DFT results

Task: estimate the PBEsol result for a (0001)-oriented Au2Ag surface (P-3m1) (7.0 Å thin film).
Answer: calculated electronic band gap 0.0 eV

Q: What does optB88-vdW give for FeOCl (Pmmn) (remark: not the ground state)?
A: The calculated electronic band gap is 0.0 eV.
In the lab, it shows a band gap of 1.9 eV.